DFT results

Task: estimate the PBE result for ordered Mg0.4Zn0.6O (Cm) (-1.5% biaxial strain in the (001) plane).
Answer: energy relative to the unstrained structure 2.647 meV/atom and mean in-plane stress (negative in compression) -2.206 GPa

Task: estimate the PBEsol result for CdZn3S3Se (R3m) (+2% biaxial strain in the (0001) plane).
Answer: energy relative to the unstrained structure 6.636 meV/atom and mean in-plane stress (negative in compression) 2.594 GPa

Task: estimate the r2SCAN result for vacancy-ordered double perovskite Rb2SnBr6 (Fm-3m) (-0.75% biaxial strain in the (001) plane).
Answer: energy relative to the unstrained structure 0.287 meV/atom and mean in-plane stress (negative in compression) -0.156 GPa

Task: estimate the SevenNet-0+D3(BJ) (machine-learned potential) result for RbKMnF4 (I4mm) (+3% biaxial strain in the (100) plane).
Answer: energy relative to the unstrained structure 7.544 meV/atom and mean in-plane stress (negative in compression) 2.138 GPa

Task: estimate the EAM (force field) result for Ta2WCo9 (R3m) (+1.5% uniaxial strain along [11-20]).
Answer: energy relative to the unstrained structure 0.597 meV/atom and uniaxial stress (tension positive) 0.930 GPa

Task: estimate the r2SCAN+D3(BJ)-ATM result for TaNb3P4 (C2) (+3% biaxial strain in the (001) plane, other dimensions held).
Answer: energy relative to the unstrained structure 41.22 meV/atom and mean in-plane stress (negative in compression) 12.96 GPa

Task: estimate the PBE result for NaLi7O4 (Cm) (-0.5% biaxial strain in the (010) plane).
Answer: energy relative to the unstrained structure 0.185 meV/atom and mean in-plane stress (negative in compression) -0.664 GPa

Task: estimate the PBEsol result for ordered Ge0.5Si0.5O2 (C2) (-3% biaxial strain in the (001) plane).
Answer: energy relative to the unstrained structure 5.922 meV/atom and mean in-plane stress (negative in compression) -2.119 GPa

Task: estimate the SevenNet-l3i5 (machine-learned potential) result for AuAg3In (R3m) (+1.5% biaxial strain in the (0001) plane, other dimensions held).
Answer: energy relative to the unstrained structure 4.053 meV/atom and mean in-plane stress (negative in compression) 2.140 GPa

Q: What does MACE-MPA-0 (machine-learned potential) give for WTiV2O8 (P2/m) (+3% uniaxial strain along [001], other dimensions held)?
A: The energy relative to the unstrained structure is 6.732 meV/atom and the uniaxial stress (tension positive) is 6.261 GPa.

Q: What does GFN1-xTB (tight binding) give for HfSi5N8 (I-4) (+1.6% uniaxial strain along [001], other dimensions held)?
A: The energy relative to the unstrained structure is 2.166 meV/atom and the uniaxial stress (tension positive) is 3.897 GPa.

Q: What does CHGNet 0.3.0 (machine-learned potential) give for Ag2PdSn (Pm) (-1.5% biaxial strain in the (100) plane, other dimensions held) (remark: doubtful: it relaxed to a cell whose proportions differ from the given one's by over 8%)?
A: The energy relative to the unstrained structure is 5.259 meV/atom and the mean in-plane stress (negative in compression) is -3.120 GPa.

Task: estimate the PBE result for HfSiC2 (R3m) (+1.5% biaxial strain in the (0001) plane).
Answer: energy relative to the unstrained structure 5.798 meV/atom and mean in-plane stress (negative in compression) 4.558 GPa

Task: estimate the PET-OMat-S (machine-learned potential) result for NiAs-type iron(II) oxide (+3% uniaxial strain along [11-20]) (remark: doubtful: it relaxed to a cell whose proportions differ from the given one's by over 8%).
Answer: energy relative to the unstrained structure 0.203 meV/atom and uniaxial stress (tension positive) 4.506 GPa

Task: estimate the EAM (force field) result for fluorite-type Al2Cu (Fm-3m) (+3% biaxial strain in the (001) plane, other dimensions held).
Answer: energy relative to the unstrained structure 37.26 meV/atom and mean in-plane stress (negative in compression) 11.24 GPa

Q: What does rigid-ion Morse (force field) give for ordered Mg0.75Zn0.25O (Cmmm) (+0.5% uniaxial strain along [100])?
A: The energy relative to the unstrained structure is 0.190 meV/atom and the uniaxial stress (tension positive) is 1.288 GPa.